Simulation summary

At the r2SCAN meta-GGA level, a neutral O vacancy in CsOs2O6 (I41/amd) (36-atom cell) shows an average outward movement of the atoms coordinating the defect site of 0.210 angstrom and a maximum atomic displacement in the host lattice of 0.248 angstrom.
At the r2SCAN meta-GGA level, neutral nickel on the thorium site (Ni_Th) (18-fold site) in Th2Ni17 (P63/mmc, hexagonal) (38-atom cell) shows an average outward movement of the atoms coordinating the defect site of -0.035 angstrom and a maximum atomic displacement in the host lattice of 0.080 angstrom.
According to DFT (PBE), a neutral vacancy on the hafnium sublattice (V_Hf) in TiHfCN (R3m, rhombohedral) (28-atom cell) has an average outward movement of the atoms coordinating the defect site of 0.090 angstrom and a maximum atomic displacement in the host lattice of 0.110 angstrom.
According to DFT (PBEsol), a neutral Te vacancy (site 1 of 2) in Cd4SSeTe2 (Pm) (32-atom cell) has an average outward movement of the atoms coordinating the defect site of -0.326 angstrom and a maximum atomic displacement in the host lattice of 0.818 angstrom.